Simulation summary

When Li2Ni4As3P in Amm2 is calculated with PET-OMat-S (machine-learned potential), the polycrystalline transverse sound velocity is 1.913 km s⁻¹ and the elastic-constant Debye temperature TD is 261.6 K.

When the Co-In compound Co2In3 in P-3m1, No. 164 is calculated with PBEsol, the polycrystalline transverse sound velocity is 2.479 km s⁻¹ and the elastic-constant Debye temperature TD is 319.8 K.

We ran HSEsol on CdAlSiN3 in P21, No. 4 and found that its polycrystalline transverse sound velocity is 4.628 km s⁻¹ and its elastic-constant Debye temperature TD is 687.6 K.

We ran PET-OMAD-S (machine-learned potential) on the yttrium scandium phosphide Y3ScP4 in Pm-3m, No. 221 and found that its polycrystalline transverse sound velocity is 3.485 km s⁻¹ and its elastic-constant Debye temperature TD is 416.9 K.

When the nickel phosphide NiP2 in P21/c, No. 14 is calculated with r2SCAN, the polycrystalline transverse sound velocity is 4.132 km s⁻¹ and the elastic-constant Debye temperature TD is 566.6 K.

We ran rVV10 on Ga2AlB2N5 in Imm2 and found that its polycrystalline transverse sound velocity is 5.502 km s⁻¹ and its elastic-constant Debye temperature TD is 869.5 K.

We ran PBEsol on ordered Rb0.5K0.5TlAu2Te2 in C2/m, No. 12 and found that its polycrystalline transverse sound velocity is 1.323 km s⁻¹ and its elastic-constant Debye temperature TD is 141.6 K.

We ran SevenNet-l3i5 (machine-learned potential) on ordered Sr0.75Ca0.25RhSn in I4mm, No. 107 and found that its polycrystalline transverse sound velocity is 0.985 km s⁻¹ and its elastic-constant Debye temperature TD is 110.7 K.

We ran PBEsol on CoAlF6 in R-3 and found that its polycrystalline transverse sound velocity is 3.558 km s⁻¹ and its elastic-constant Debye temperature TD is 509.3 K.

When the lanthanum titanium aluminum carbide La3Ti3Al2C2 in Fmmm, No. 69 is calculated with HSE06, the polycrystalline transverse sound velocity is 3.273 km s⁻¹ and the elastic-constant Debye temperature TD is 393.5 K.

When the Mn-Ru-Al compound Mn2RuAl3 in P4/mmm, No. 123 is calculated with PBEsol, the polycrystalline transverse sound velocity is 3.530 km s⁻¹ and the elastic-constant Debye temperature TD is 501.3 K.

We ran MACE-MPA-0 (machine-learned potential) on the mercury magnesium zinc sulfide HgMgZnS3 in Cm, No. 8 and found that its polycrystalline transverse sound velocity is 2.093 km s⁻¹ and its elastic-constant Debye temperature TD is 244.7 K.

When La7YSe12 in C2 is calculated with PET-OMAD-S (machine-learned potential), the polycrystalline transverse sound velocity is 1.535 km s⁻¹ and the elastic-constant Debye temperature TD is 158.9 K.

When GaAlB3N5 in R3m, No. 160 is calculated with HSE06, the polycrystalline transverse sound velocity is 6.416 km s⁻¹ and the elastic-constant Debye temperature TD is 1069 K.

We ran LDA on K2CdBr2Cl2 in C2/m, No. 12 and found that its polycrystalline transverse sound velocity is 1.726 km s⁻¹ and its elastic-constant Debye temperature TD is 188.8 K.

We ran PBEsol on the lithium mercury iodide LiHgI3 in C2/m, No. 12 and found that its polycrystalline transverse sound velocity is 1.099 km s⁻¹ and its elastic-constant Debye temperature TD is 112.5 K.

We ran Stillinger-Weber (force field) on Cd3Hg3S2Se4 in P1 and found that its polycrystalline transverse sound velocity is 1.990 km s⁻¹ and its elastic-constant Debye temperature TD is 220.7 K.

When ordered Ag2SnSe0.5S1.5Te in P1, No. 1 is calculated with SevenNet-0+D3(BJ) (machine-learned potential), the polycrystalline transverse sound velocity is 0.909 km s⁻¹ and the elastic-constant Debye temperature TD is 102.4 K.

When ordered NaSe0.75S0.25 in P3m1, No. 156 is calculated with PET-OMat-S (machine-learned potential), the polycrystalline transverse sound velocity is 1.972 km s⁻¹ and the elastic-constant Debye temperature TD is 223.3 K.

When Sn2Si2CGe3 in Amm2, No. 38 is calculated with SevenNet-0 (machine-learned potential) (remark: doubtful: it relaxed to a cell whose proportions differ from the given one's by over 8%), the polycrystalline transverse sound velocity is 2.014 km s⁻¹ and the elastic-constant Debye temperature TD is 239.2 K.

We ran PBEsol on the zirconium aluminum boride Zr4AlB7 in P-6m2, No. 187 and found that its polycrystalline transverse sound velocity is 5.759 km s⁻¹ and its elastic-constant Debye temperature TD is 847.4 K.

We ran MACE-MPA-0 (machine-learned potential) on ordered SrNiSi2.5Ge0.5 in Amm2, No. 38 and found that its polycrystalline transverse sound velocity is 3.266 km s⁻¹ and its elastic-constant Debye temperature TD is 414.6 K.

When V2BC in Amm2, No. 38 is calculated with PBEsol, the polycrystalline transverse sound velocity is 6.085 km s⁻¹ and the elastic-constant Debye temperature TD is 984.1 K.

We ran PBEsol on Sr2PbSiCl2 in C2/c, No. 15 (remark: doubtful: it relaxed to a cell whose proportions differ from the given one's by over 8%) and found that its polycrystalline transverse sound velocity is 1.267 km s⁻¹ and its elastic-constant Debye temperature TD is 136.5 K.

We ran PBEsol on the cesium gold bromide Cs4AuBr3 in Cmmm, No. 65 and found that its polycrystalline transverse sound velocity is 1.119 km s⁻¹ and its elastic-constant Debye temperature TD is 103.6 K.

We ran PBEsol on La2ZnHgHf2As6 in Pm and found that its polycrystalline transverse sound velocity is 2.207 km s⁻¹ and its elastic-constant Debye temperature TD is 259.3 K.

We ran PBEsol on the barium nickel tin oxide BaNi2Sn2O7 in I4/mmm, No. 139 (remark: not the ground state) and found that its polycrystalline transverse sound velocity is 3.340 km s⁻¹ and its elastic-constant Debye temperature TD is 483.3 K.

We ran PBEsol on the strontium sulfide SrS3 in Pc, No. 7 and found that its polycrystalline transverse sound velocity is 2.044 km s⁻¹ and its elastic-constant Debye temperature TD is 236.9 K.

When Rb2Sc2F4BrCl3 in I4mm is calculated with HSE06, the polycrystalline transverse sound velocity is 2.713 km s⁻¹ and the elastic-constant Debye temperature TD is 311.8 K.

When the Ca-Pt-Au-Al compound Ca2Pt5AuAl4 in Cmmm, No. 65 is calculated with PET-OMAD-S (machine-learned potential), the polycrystalline transverse sound velocity is 2.449 km s⁻¹ and the elastic-constant Debye temperature TD is 312.4 K.

We ran PBEsol on the Fe-Mn-Al compound FeMn3Al4 in P4/mmm, No. 123 (remark: doubtful: it relaxed to a cell whose proportions differ from the given one's by over 8%) and found that its polycrystalline transverse sound velocity is 3.809 km s⁻¹ and its elastic-constant Debye temperature TD is 548.5 K.

We ran PET-OMat-S (machine-learned potential) on AgInSeS in Pm, No. 6 and found that its polycrystalline transverse sound velocity is 1.550 km s⁻¹ and its elastic-constant Debye temperature TD is 172.4 K.